Simulation summary

We ran HSE06 ΔSCF on r2SCAN+rVV10 geometries on a Si atom (in Cl4Si2; bonded to 3 Cl and Si) of the adsorbed product of the step O-H* + O-Si(SiCl3)Cl2* → (O)2Si(SiCl3)Cl* + HCl (earlier: Si2Cl6 binds at O-H and loses Cl as HCl; SiCl3 = trichlorosilyl) on amorphous InGaZnO4 with a surface OH density of 6.9 nm⁻² (surface coverage 0.86 nm⁻²) (remark: its lab check passed, but had no case like this; one small patch, and a learned potential made the glass; the surface is metastable, as it has a lower form; the product may have lower forms) and found that its core-level Si 2p3/2 binding energy (from the vacuum level of the adsorbate-free surface, calibrated to one measured line) is 107.97 eV.